Computed values

- GaTc2Zr3 [P-3m1]: r²SCAN net moment 0.00 μB/atom
- zinc-blende GeSi: r²SCAN volume 21.3 Å³/atom
- BeHg2Te3 [Cc]: HSE06 net moment 0.00 μB/atom
- O6TiV2 [Cm]: r2SCAN+U largest atomic moment 0.78 μB, magnetisation 0.00 T, lead of parallel spins over the best other order -1 meV per magnetic atom